Formula  Functional  Remark  Relative energy of substitutional Ag, referenced to the most stable Ag state there [eV]  Excess energy of the Ag_Ru–V_Ru defect complex over the most favorable Ag state there [eV]
Ag diffusion in bulk Ru  RPBE  the same calculation in r2SCAN missed its lab check  0.00  2.28